DFT results

| Compound | System | Method | Remark | Result |
|---|---|---|---|---|
| amorphous SiO2 film surface with an areal OH density of 4.1/nm² | MoO2Br2 adsorbed on a full inhibitor layer of acetic acid (bound by AcOH + OH* → C2H3O2* + H2O; 3.4 per nm²), simulation cell cross-section 1.45 nm² | transition-state theory on HSE06-D3(BJ)//r2SCAN+rVV10 | not checked against measurements; one patch of a glass that a learned potential made; the slab has a lower form; with estimated vibrations | Arrhenius activation energy Ea,des for desorption of the intact molecule, T = 400 °C 0.92 eV; base-10 logarithm of the rate constant for desorption of the intact molecule in s⁻¹ at 250 °C 9.0; base-10 logarithm of the rate constant for desorption of the intact molecule in s⁻¹ at 400 °C 11.0; base-10 logarithm of the rate constant for desorption of the intact molecule in s⁻¹ at 550 °C 12.3 |
| beta-Si3N4 (0001) with 6.0 OH and 6.0 NH groups per nm² | HfCl4 adsorbed on a full inhibitor layer of bis(dimethylamino)dimethylsilane (bound by SiMe2(NMe2)2 + H* → SiC4H12N* + C2H7N; 2.0 per nm²), simulation cell cross-section 1.50 nm² | transition-state theory on HSE06-D3(BJ)//r2SCAN+rVV10 | not checked against measurements; the slab has a lower form; with estimated vibrations | Arrhenius activation energy Ea,des for desorption of the intact molecule, T = 250 °C 0.87 eV; base-10 logarithm of the rate constant for desorption of the intact molecule in s⁻¹ at 150 °C 7.8; base-10 logarithm of the rate constant for desorption of the intact molecule in s⁻¹ at 250 °C 9.8; base-10 logarithm of the rate constant for desorption of the intact molecule in s⁻¹ at 350 °C 11.1 |
| bare W(110) | ZrCl4 adsorbed on a full inhibitor layer of aniline (bound by aniline → C6H6N* + ½ H2; 2.0 per nm²), 1.48 nm² cell | transition-state theory on optB88-vdW//r2SCAN+rVV10 | not checked against measurements; the reference layer relaxed to a lower form; with estimated vibrations | Arrhenius activation energy Ea,des for desorption of the intact molecule, T = 250 °C 1.98 eV; base-10 logarithm of the rate constant for desorption of the intact molecule in s⁻¹ at 150 °C -5.9; base-10 logarithm of the rate constant for desorption of the intact molecule in s⁻¹ at 250 °C -1.4; base-10 logarithm of the rate constant for desorption of the intact molecule in s⁻¹ at 350 °C 1.6 |
| bare (0001) face of ruthenium | HfI4 adsorbed on a full inhibitor layer of pyridine (bound by pyridine → pyridine*; 2.5 per nm²), simulation cell cross-section 1.57 nm² | transition-state theory on r2SCAN+rVV10 | not checked against measurements; with estimated vibrations | Arrhenius activation energy Ea,des for desorption of the intact molecule, T = 250 °C 0.60 eV; log10(ν_des / s⁻¹) for desorption of the intact molecule at 250 °C 17.8; base-10 logarithm of the rate constant for desorption of the intact molecule in s⁻¹ at 150 °C 10.6; base-10 logarithm of the rate constant for desorption of the intact molecule in s⁻¹ at 250 °C 12.0; base-10 logarithm of the rate constant for desorption of the intact molecule in s⁻¹ at 350 °C 12.9 |